crystal, system, method, remark, BE(I 3d5/2) relative to the Fermi edge with single-line experimental calibration [eV]
bare Pd(111), "I atom (bonded to 3 Pd of the surface; one of 2 alike) of reacted SiH2I2 (split into SiH (on Pd), H (on Pd) and 2 × I (on Pd)), coverage 0.95 per nm²", PBEsol ΔSCF on r2SCAN+rVV10 geometries, "its lab check passed, but had no case like this; other products may be lower", 619.34
adsorbate-free CoSi2(111) cut to expose an intact Si-Co-Si sandwich layer, "I atom (bonded to Ti) of intact adsorbed TiI4, coverage 0.91 per nm²", r2SCAN ΔSCF on r2SCAN+rVV10 geometries, "its lab check passed, but had no case like this; partly dissociated, with a bond stretched by over 18%; at best metastable, as a reacted form is lower", 619.04